Calculated properties

Compound; Case; Functional; Remark; 0 K thermochemical limit for the reaction [eV]
gas-phase dissociative ionization e⁻ + SnMe3(GeH3) → SnMe3 + GeH3⁺ + 2 e⁻; -; PBE0-D3(BJ)//ωB97X-D3(BJ); not checked against measurements; 10.78
gas-phase dissociative electron attachment e⁻ + HfCpF2 → HfCpF + F⁻; -; r²SCAN-D4//ωB97X-D3(BJ); not checked against measurements; 3.62
gas-phase dissociative ionization e⁻ + YCl2(OiPr) → YCl2⁺ + OiPr + 2 e⁻; -; PBE0-D3(BJ)//ωB97X-D3(BJ); not checked against measurements; 11.51
gas-phase dissociative ionization e⁻ + BMe2(AsH3) → BMe2⁺ + AsH3 + 2 e⁻; -; PBE0-D3(BJ)//ωB97X-D3(BJ); "not checked against measurements; the neutral has a lower form"; 6.70
gas-phase dissociative electron attachment e⁻ + SnMeI → SnI⁻ + CH3; -; ωB97M-V//ωB97X-D3(BJ); not checked against measurements; 0.83
the gas-phase dissociative ionization e⁻ + GeHF3 → GeHF2 + F⁺ + 2 e⁻; -; PBE0-D3(BJ)//ωB97X-D3(BJ); not checked against measurements; 22.71
gas-phase dissociative ionization e⁻ + GeH2(NMe2) → GeH(NMe2) + H⁺ + 2 e⁻; -; B2GP-PLYP-D3(BJ)//ωB97X-D3(BJ); not checked against measurements; 15.20
gas-phase dissociative electron attachment e⁻ + PH2(NEtMe) → PH(NEtMe)⁻ + H; -; B2GP-PLYP-D3(BJ)//ωB97X-D3(BJ); not checked against measurements; 2.38
dissociative electron capture by C5F10O in the gas phase giving (CF3)2CFCO + CF3⁻; parent molecule: perfluoro(3-methyl-2-butanone); r²SCAN-D4//ωB97X-D3(BJ); not checked against measurements; 1.68
the gas-phase dissociative electron attachment e⁻ + Si(nPr)F2 → Si(nPr)F + F⁻; -; ωB97M-V//ωB97X-D3(BJ); not checked against measurements; 1.70
gas-phase dissociative ionization e⁻ + PH2(NMe2) → PH2 + NMe2⁺ + 2 e⁻; -; B2GP-PLYP-D3(BJ)//ωB97X-D3(BJ); "not checked against measurements; a ground state's spin is unsure; the ion is taken intact, though it has a lower isomer"; 11.57
the gas-phase dissociative electron attachment e⁻ + SnMeCl → SnMe + Cl⁻; -; PBE0-D3(BJ)//ωB97X-D3(BJ); not checked against measurements; 0.46
gas-phase dissociative electron attachment e⁻ + Mg(iPr)Cl → Mg(iPr) + Cl⁻; -; PBE0-D3(BJ)//ωB97X-D3(BJ); not checked against measurements; 1.16
gas-phase dissociative ionization e⁻ + iPrOH → CH3CHOH + CH3⁺ + 2 e⁻; parent molecule: isopropanol; B2GP-PLYP-D3(BJ)//ωB97X-D3(BJ); this method's mean absolute error is over its lab check's limit; 13.33
electron-impact cracking of CF3OO gas to CF3⁺ + O2 + 2e⁻; parent molecule: trifluoromethylperoxyl radical; ωB97M-V//ωB97X-D3(BJ); not checked against measurements; 10.64
electron-impact cracking of SnF2(NH2)2 gas to SnF2(NH2)⁺ + NH2 + 2e⁻; -; ωB97M-V//ωB97X-D3(BJ); "not checked against measurements; a structure keeps a stray imaginary mode"; 11.87
gas-phase reaction e + VO(OH)2 → V(OH)2 + O⁺ + 2e; -; r²SCAN-D4//ωB97X-D3(BJ); not checked against measurements; 20.16
the gas-phase dissociative ionization e⁻ + SiHMe2Cl → SiMe2Cl⁺ + H + 2 e⁻; -; PBE0-D3(BJ)//ωB97X-D3(BJ); not checked against measurements; 10.51
gas-phase dissociative electron attachment e⁻ + GeMe(NH2)2 → Ge(NH2)2 + CH3⁻; -; r²SCAN-D4//ωB97X-D3(BJ); not checked against measurements; 1.14
the gas-phase dissociative electron attachment e⁻ + FeCp → Fe + Cp⁻; -; PBE0-D3(BJ)//ωB97X-D3(BJ); "not checked against measurements; a ground state's spin is unsure"; 0.95
gas-phase ion-pair formation e⁻ + NiH(acac) → NiH⁺ + acac⁻ + e⁻; acac: acetylacetonato; ωB97M-V//ωB97X-D3(BJ); not checked against measurements; 9.32
gas-phase dissociative ionization e⁻ + SnCl(NMe2)2 → Sn(NMe2)2 + Cl⁺ + 2 e⁻; -; ωB97M-V//ωB97X-D3(BJ); not checked against measurements; 15.25
gas-phase dipolar dissociation e⁻ + LaCl → La⁺ + Cl⁻ + e⁻; -; PBE0-D3(BJ)//ωB97X-D3(BJ); "not checked against measurements; a ground state's spin is unsure; an atom's spin-orbit lowering may be too small"; 7.06
the gas-phase dissociative electron attachment e⁻ + Hf(NHMe)4 → Hf(NHMe)3 + NHMe⁻; -; ωB97M-V//ωB97X-D3(BJ); not checked against measurements; 3.93
gas-phase dissociative ionization e⁻ + InMeI2 → InMeI⁺ + I + 2 e⁻; -; B2GP-PLYP-D3(BJ)//ωB97X-D3(BJ); not checked against measurements; 9.47
the gas-phase dissociative electron attachment e⁻ + AlBr3(OMe2) → AlBr2(OMe2)⁻ + Br; -; ωB97M-V//ωB97X-D3(BJ); not checked against measurements; 2.75
gas-phase dissociative ionization e⁻ + SiCl3(OtBu) → SiCl3⁺ + OtBu + 2 e⁻; -; r²SCAN-D4//ωB97X-D3(BJ); not checked against measurements; 12.72
the gas-phase dissociative electron attachment e⁻ + Zr(OMe)4(CO) → Zr(OMe)4⁻ + CO; -; r²SCAN-D4//ωB97X-D3(BJ); not checked against measurements; 0.47
O-loss channel forming ZrCl2⁻ in DEA to gaseous ZrOCl2; -; B2GP-PLYP-D3(BJ)//ωB97X-D3(BJ); not checked against measurements; 6.22
gas-phase reaction e + IF6 → IF5 + F⁺ + 2e; -; ωB97M-V//ωB97X-D3(BJ); not checked against measurements; 18.47
gas-phase dissociative electron attachment e⁻ + TaCl4(OEt) → TaCl4 + OEt⁻; -; B2GP-PLYP-D3(BJ)//ωB97X-D3(BJ); not checked against measurements; 2.68
gas-phase dissociative electron attachment e⁻ + Mg(iPr)Cl → MgCl⁻ + iPr; -; CCSD(T)//ωB97X-D3(BJ); not checked against measurements; 0.65